Computed values

PBEsol+SOC + Landauer transport run on asymmetric high-angle Σ27 GB in fcc Ir (35.4°) with (1 -4 1) and (-11 -4 5) terminating planes and interstitial O, MLFF-screened site, rank 88 out of 123 counting from the most stable, areal solute concentration 1.06 atoms/nm² (remark: the same calculation in r2SCAN missed its lab check on pure metals' clean boundaries) finished: excess specific resistance relative to the clean boundary = 0.051 fΩ m², RA product = 0.700 fΩ m², mean probability of electron backscattering into the (1 -4 1) grain for incidence from that grain = 57.6 %, mean probability of electron backscattering into the (-11 -4 5) grain for incidence from that grain = 57.3 %, Landauer conductance divided by cross-sectional area = 0.8214 ×10¹⁵ S/m²
rev-vdW-DF2 run on solid Ru(C11H17)(C7H5F6) (C11H17 has SMILES CCc1c(C)c(C)[c-](C)c1C, C7H5F6 has SMILES C=C(C=C([CH2-])C(F)(F)F)C(F)(F)F), molecular solid, space group P21, 2 formula units in the primitive cell (remark: this method missed its lab check on differences between like compounds; melting and decomposition are ignored; this method overstates metal-organics' vapor pressures, on average over tenfold; this functional's sublimation energies depend on the pseudopotentials) finished: log10 of the 25 °C saturation vapor pressure in Pa = -2.9, log10 of the 75 °C saturation vapor pressure in Pa = -0.2, log10 of the 125 °C saturation vapor pressure in Pa = 1.8, log10 of the 175 °C saturation vapor pressure in Pa = 3.3, sublimation point at 1 Torr = 409 K
r2SCAN on r2SCAN+rVV10 geometries run on AlN with an amorphous structure, reaction Al-N + H2S → Al-SH + H-N of one molecule with one Al-N bond, minimum encountered when sampling such bonds (remark: barely checked against measurements; a learned potential made the glass; probably about 0.2 eV too low, to judge by coupled cluster on molecules; the search is unsure in glasses with a metal; the molecule may have easier ways to react; the attacked bond doesn't fully break) finished: transition state energy ETS (referenced to the free gas and pristine glass) = 2.30 eV
PBEsol on rescaled r2SCAN geometries run on HfSi2 (Cmcm), free-standing 1.7 nm thick (010) film, 11 atomic layers, both faces Si-terminated and cut 2.10 Å above the next Hf layer, 300 K, current along [100] (remark: not checked against measurements) finished: ballistic conductance per width G/W at -0.2 eV relative to the Fermi level = 13.0 G₀/nm, ballistic conductance per width G/W at -0.1 eV relative to the Fermi level = 12.6 G₀/nm, ballistic conductance per width G/W at +0.1 eV relative to the Fermi level = 11.5 G₀/nm, ballistic conductance per width G/W at +0.2 eV relative to the Fermi level = 11.3 G₀/nm